Calculated properties

Task: estimate the PBE0-D3(BJ)//ωB97X-D3(BJ) result for the gas-phase reaction MoO2Br2 + cyclo[NHSiH2NHSiH2] → MoO2(cyclo[NSiH2NHSiH2])Br + HBr (second reactant: a molecular model of a silazane ring of two Si; surface modeled: silicon nitride) (remark: not checked against measurements; a structure keeps a stray imaginary mode).
Answer: enthalpy of activation at 298 K (singlet pathway, from separated reactants) 37.3 kJ/mol

Task: estimate the PBE0-D3(BJ) result for the gas-phase reaction TaCl4(NHEt) → TaCl4(NH2) + C2H4 (remark: not checked against measurements).
Answer: enthalpy of activation at 298 K (one step) 278.4 kJ/mol and one-step activation entropy at 298 K and 1 bar 9 J/(mol K)

Task: estimate the ωB97M-V//ωB97X-D3(BJ) result for the gas-phase abstraction ZnCl2 + SiCl3 → ZnCl + SiCl4 (remark: this method missed its lab check on activation energies).
Answer: doublet TS enthalpy relative to isolated reactants (T = 298 K) 13.8 kJ/mol

Q: What does PBE0-D3(BJ) give for the gas-phase reaction Si(OH)(OtBu)3 + NH3 → Si(NH2)(OH)(OtBu)2 + tBuOH (remark: not checked against measurements; the barrier from the reactants' complex may be much higher)?
A: The ΔH‡ (298 K), one step, relative to separated reactants is 118.0 kJ/mol and the activation entropy at 298 K and 1 bar for a single step, relative to separated reactants is -168 J/(mol K).

Q: What does ωB97M-V//ωB97X-D3(BJ) give for the gas-phase reaction MoOF4 + HOSiH2OSiH2OH → Mo(OSiH2OSiH2OH)(OH)F4 (path: proton relay through the neighboring OH; second reactant: a molecular model of a pair of neighbouring silanols; surface modeled: silica) (remark: not checked against measurements; the direct proton transfer may be lower)?
A: The enthalpy of activation at 298 K (singlet pathway, from separated reactants) is 48.6 kJ/mol.

Task: estimate the PBE0-D3(BJ)//ωB97M-V result for the gas-phase reaction Co(Me-amd)2 → CoH(Me-amd) + CH3NC(CH3)NCH2 (Me-amd: N,N'-dimethylacetamidinate) (remark: the same calculation in ωB97M-V missed its lab check on main-group barriers; the saddle lies below the separated products; a ground state's spin is unsure; a bond opens before this saddle, over an unknown barrier).
Answer: activation enthalpy at 298 K (one step) 164.3 kJ/mol

Q: What does ωB97M(2)//PBE0-D3(BJ) give for the gas-phase reaction Hf(NiPr2)(OMe)3 → HfH(OMe)3 + iPrN=CMe2 (remark: not checked against measurements; the saddle lies below the separated products)?
A: The enthalpy of activation at 298 K (one step) is 162.2 kJ/mol.

Q: What does r2SCAN-D4//ωB97X-D3(BJ) give for the oxygen-transfer redox reaction WO2Cl2(g) + CO(g) → WOCl2(g) + CO2(g) (remark: the same calculation in ωB97M-V missed its lab check on activation energies; the saddle lies below the separated products; strong spin-orbit coupling is left out)?
A: The enthalpy of activation at 298 K (singlet pathway, from separated reactants) is 75.0 kJ/mol.

Q: What does ωB97M(2)//PBE0-D3(BJ) give for the gas-phase reaction Al(CH3)2Cp → Al(cyclo[CCHCHCHCH])(CH3) + CH4 (remark: the same calculation in ωB97M-V missed its lab check on main-group barriers)?
A: The activation enthalpy at 298 K (one step) is 282.3 kJ/mol.

Task: estimate the CCSD(T)//PBE0-D3(BJ) result for the gas-phase reaction VCp2 + NH3 → VCp(NH2) + CpH (remark: not checked against measurements; the saddle lies below the separated products; the barrier from the reactants' complex may be much higher).
Answer: ΔH‡ (298 K), one step, relative to separated reactants 165.6 kJ/mol

Q: What does ωB97M-V//PBE0-D3(BJ) give for the gas-phase reaction GaI3 + H2O → GaI2(OH) + HI (remark: not checked against measurements; the saddle lies below the separated products; the barrier from the reactants' complex may be much higher)?
A: The ΔH‡ (298 K), one step, relative to separated reactants is 55.4 kJ/mol, the ΔG‡ (298 K, 1 bar), one step, relative to separated reactants is 94 kJ/mol, the ΔG‡ (500 K, 1 bar), one step, relative to separated reactants is 122 kJ/mol and the ΔG‡ (700 K, 1 bar), one step, relative to separated reactants is 149 kJ/mol.

Task: estimate the PW6B95-D3(BJ)//ωB97X-D3(BJ) result for the reaction of RhCl3 with HCOOH to form Rh(HCOO)Cl2 and HCl in the gas phase (remark: the same calculation in ωB97M-V missed its lab check on activation energies; a ground state's spin is unsure).
Answer: enthalpy of activation at 298 K (singlet pathway, from separated reactants) -15.7 kJ/mol

Q: What does ωB97M(2)//PBE0-D3(BJ) give for the gas-phase reaction TaH5 + HF → TaH4F + H2 (remark: not checked against measurements; the reactants first form a complex; the barrier from the reactants' complex may be much higher)?
A: The ΔH‡ (298 K), one step, relative to separated reactants is -41.4 kJ/mol.

Q: What does PBE0-D3(BJ)//ωB97X-D3(BJ) give for the gas-phase abstraction Ru(cymene)(chd) + H → Ru(cyclo[C(C(CH3)2)CHCHC(CH3)CHCH])(chd) + H2 (chd: 1,3-cyclohexadiene, cymene: p-cymene) (remark: the same calculation in ωB97M-V missed its lab check on activation energies)?
A: The doublet TS enthalpy relative to isolated reactants (T = 298 K) is 3.0 kJ/mol.

Task: estimate the optB88-vdW//PBE0-D3(BJ) result for the gas-phase reaction Zn(C2H5)(hfac) → ZnH(hfac) + C2H4 (hfac: hexafluoroacetylacetonate) (remark: the same calculation in ωB97M-V missed its lab check on main-group barriers).
Answer: activation enthalpy at 298 K (one step) 187.4 kJ/mol

Q: What does PBE0-D3(BJ)//ωB97X-D3(BJ) give for the gas-phase ligand exchange MoO2Br2 + SiH3N(CH3)2 → MoO2(N(CH3)2)Br + SiH3Br (remark: not checked against measurements)?
A: The enthalpy of activation at 298 K (singlet pathway, from separated reactants) is 20.8 kJ/mol.